Computed values

## Ti5Ru4Ga [P4/mmm], (110) face, 8.7 Å film
r²SCAN results
average nearest-neighbor distance: 2.565 Å
film thickness measured between the outermost atomic centers: 7.223 Å
shortest interatomic distance d_min: 2.428 Å

## BaAu2BiSb [P4/nmm], (100) face, 7.4 Å film
r²SCAN results
average nearest-neighbor distance: 2.902 Å
film thickness measured between the outermost atomic centers: 5.374 Å
shortest interatomic distance d_min: 2.691 Å

## Ti2Ir3Sn2 [R3m], (11-20) face, 6.6 Å film
r²SCAN results
average nearest-neighbor distance: 2.603 Å
film thickness measured between the outermost atomic centers: 5.029 Å
shortest interatomic distance d_min: 2.479 Å

## Li2IrCl6 [R-3], 2D sheet, 1 layer
r2SCAN+rVV10 results
average nearest-neighbor distance: 2.372 Å
out-of-plane distance between the outermost atoms: 2.664 Å
lattice parameter a: 6.173 Å

## CaAg4ZnGa2 [R-3m], (10-10) face, 5.1 Å film
GGA-PBEsol results
average nearest-neighbor distance: 2.678 Å
film thickness measured between the outermost atomic centers: 4.077 Å
shortest interatomic distance d_min: 2.573 Å

## Cu5P2 [Ibam], (110) surface, 10.2 Å film
r²SCAN results
average nearest-neighbor distance: 2.356 Å
film thickness measured between the outermost atomic centers: 9.020 Å
shortest interatomic distance d_min: 2.297 Å

## BeO [F-43m], (110) surface, 8.1 Å film
HSE results
average nearest-neighbor distance: 1.585 Å
film thickness measured between the outermost atomic centers: 6.651 Å
shortest interatomic distance d_min: 1.523 Å

## h-BN [P63/mmc], 2D sheet, 2 layers
r2SCAN+rVV10 results
average nearest-neighbor distance: 1.444 Å
out-of-plane distance between the outermost atoms: 3.302 Å
average spacing between neighboring layers: 3.300 Å